Computed values

compound; space group; theory; ⟨U_p⟩ (ACBN0, most electronegative anion) [eV]
Sc2Cr3O12; Fmm2; PBEsol with ACBN0's U's; 7.8
O6TeW; R-3; PBEsol with ACBN0's U's; 8.3
LiVO3; P21/c; PBEsol with ACBN0's U's; 8.3